rhombohedral SnPbSi$_6$ [R3m] | DFT-LDA | shear modulus (Hill average) 48.07 GPa | Young's modulus (Hill average) 119.3 GPa | elastic constant C11 148.3 GPa | elastic constant C12 47.03 GPa | elastic constant C13 37.11 GPa | elastic constant C33 151.6 GPa
Ge3Si3N8 [C2], +2.4% biaxial strain in the (010) plane | DFT (PBEsol) | computed band gap 2.40 eV
monoclinic Ni$_3$Cu$_5$ [P2/m], (010)-plane biaxial strain: -1.5% | EAM (force field) | volume 11.4 Å³/atom
orthorhombic IrPt$_2$ [Immm] | DFT (PBE) | mean Fermi velocity 3.561 10⁵ m/s
monoclinic Co$_2$PtNiGe$_8$ [C2/m], (001)-plane biaxial strain: +0.8% | r2SCAN meta-GGA | computed band gap 0.00 eV
TaNiAl2 [I4/mmm] | EAM (force field) (remark: doubtful: it relaxed to a cell whose proportions differ from the given one's by over 8%) | volume 16.0 Å³/atom
BaCaZr2O6 [Pmm2] | rigid-ion Morse (force field) (remark: without LO-TO splitting) | highest zone-center phonon frequency 898 cm-1
trigonal CoAgCu$_2$Al$_6$ [P3m1], -1.6% strain applied along the [0001] axis | DFT (PBEsol) (remark: doubtful) | energy relative to the unstrained cell 3.072 meV/atom
tetragonal SnGe [I-4m2] | MACE-MPA-0 (machine-learned potential) (remark: without LO-TO splitting) | highest zone-center phonon frequency 216 cm-1
monoclinic Si$_6$C$_5$Ge [Cm], (001)-plane biaxial strain: +2.4% | PET-OMAD-S (machine-learned potential) | volume 12.2 Å³/atom
LuScSi2O7 [C2] | DFT (PBE) | lowest optical phonon at the zone centre (negative if imaginary) 113.4 cm⁻¹
tetragonal lanthanum tantalate (LaTaO$_4$) [I-4m2], +1% axial strain along [110] at fixed cross-section | HSE06@PBE | computed smallest direct gap 4.763 eV
tetragonal ZrHfSe$_4$ [P-4m2] | DFT (PBE) | volume 24.1 Å³/atom
monoclinic Bi$_3$Sb [Cm], +2.25% strain applied along the [100] axis | WC | computed band gap 0.00 eV
HgZnTe2 [P-4m2] | DFT (PBEsol) | lowest optical phonon at the zone centre (negative if imaginary) 32.16 cm⁻¹
CeHfN2 [P4/mmm] | SCAN | density of states within about 0.2 eV of the Fermi level 0.659 states/eV per atom | mean Fermi velocity 4.266 10⁵ m/s
orthorhombic FeCo$_7$ [Cmm2], +2% strain applied along the [010] axis | DFT (PBE) | volume 11.1 Å³/atom
MoSSe, free-standing 2D crystal | HSE06 hybrid DFT | computed band gap 2.03 eV
L10 NiZn [P4/mmm] | r2SCAN meta-GGA | density of states within about 0.2 eV of the Fermi level 0.301 states/eV per atom | mean Fermi velocity 7.275 10⁵ m/s
In4GaSb2As3 [R3m] | DFT (PBEsol) | volume 29.6 Å³/atom
orthorhombic TiV$_2$NbO$_8$ [Cmmm], (001)-plane biaxial strain: -1.5% | PET-OMat-S (machine-learned potential) | volume 10.9 Å³/atom
hexagonal Mn$_3$Co$_3$AsP$_2$ [P-62m] | PET-OMat-S (machine-learned potential) | volume 11.9 Å³/atom
monoclinic Ta$_6$O [C2/m], (001)-plane biaxial strain: -1% | DFT (PBEsol) | longest distance from Ta to its first shell of neighbours 2.236 Å | strain normal to the (001) plane 1.028 %
rhombohedral SbNi$_2$AlO$_6$ [R3] | DFT-LDA | net magnetic moment 0.00 μB/atom